First-principles data

We ran transition-state theory on HSE06-D3(BJ)//r²SCAN+rVV10 on the reaction MoCl5 → MoCl4* + Cl* at a full inhibitor layer of aniline (bound by aniline → C6H6N* + H*; 1.4 per nm²), less one molecule per cell, on dried amorphous SiO2 with 1.4 × 10¹⁴ free OH/cm² and strained, exposed surface Si (A = 1.45 nm², P = 10 Pa) (remark: not checked against measurements; one patch of a glass that a learned potential made; the slab has a lower form; with estimated vibrations) and found that its log10(r_fwd / s⁻¹) per site at 400 °C, reverse reaction neglected is 4.1.

We ran DFT (PBEsol) on randomly located hydrogen interstitial defects (H_i) in RuAl (space group No. 221) (c = 6.1/100 per lattice site) and found that its typical d_NN(H–H) is 3.69 Å, its typical interatomic distance from hydrogen to the closest aluminum atom is 1.85 Å, its typical interatomic distance from hydrogen to the closest ruthenium atom is 1.67 Å, its typical d_NN(Al–Al) is 2.94 Å, its typical interatomic distance from aluminum to the closest ruthenium atom is 2.57 Å and its typical d_NN(Ru–Ru) is 2.96 Å.